DFT results

Compound  Space group  System  Method  Remark  Result
Fe2Ni3 (1 0 0) surface  C2/m  7.1 Å film  LDA  -  near-Fermi-level density of states (DOS, window half-width ≈ 0.2 eV) 1.079 states/eV per atom; spin polarisation near the Fermi level -65.89 %; maximum site-projected spin moment 3.019 Bohr magnetons
MgO  -  slab model of the (110) surface, about 14 Å thick  LDA  -  IP 4.69 eV
ordered InTe0.5Se0.5  R3m  nanosheet, 2 layers  HSE06@PBE  -  theoretical bandgap 1.31 eV
ordered Sc0.5In0.5N  P4/mmm  -  PET-MAD-S 1.6 (machine-learned potential)  -  atomic volume 12.0 Å³ per atom
tetragonal CsO2 (1 0 0) surface  -  8.9 Å film  optB86b-vdW  -  vacuum work function 3.68 eV
Li2PdO2 (0 1 0) surface  Immm  5.7 Å film  PBE  -  IP 4.20 eV
ordered PbS0.5Se0.5  P4/nmm  -  PBEsol  -  atomic volume 27.0 Å³ per atom
In3Sb2As  Cmc21  -  HSEsol  doubtful: it includes the strain energy of another functional's geometry  excess enthalpy over a mechanical mixture of P63mc InSb and P63mc InAs 7.756 meV atom⁻¹
Ta3MoCo2  Fmm2  -  PBEsol  -  atomic volume 14.7 Å³ per atom
IrPtSi2 (1 0 0) surface  Pmn21  5.3 Å film  PBEsol  -  specific surface energy 2.14 J/m2
Bi  -  slab model of the (11-20) surface, about 9 Å thick, with Sn for the outermost Bi  PBE  -  near-Fermi-level density of states (DOS, window half-width ≈ 0.2 eV) 0.640 states/eV per atom
ordered W0.5Mo0.5GeSi  Cmmm  Ga_Ge center, 1 in 12  r²SCAN  -  near-Fermi-level density of states (DOS, window half-width ≈ 0.4 eV) 0.168 states/eV per atom
beta-MoGe2 (0 0 1) surface  -  12.3 Å film  PBE+rVV10L  -  vacuum work function 4.42 eV
ordered Ta0.5Nb0.5C (11-20) surface  P-6m2  6.1 Å film  RPBE  -  vacuum work function 3.27 eV
antifluorite Mg2Pb (1 1 1) surface  -  8.0 Å film  r²SCAN  -  theoretical direct gap Eg,dir 0.575 eV
tetragonal WSi2 (1 1 0) surface  -  11.3 Å film  PBEsol  -  mean nearest-neighbour distance 2.536 Å; extent of the slab's atomic coordinates along the surface normal 9.143 Å; shortest interatomic distance 2.495 Å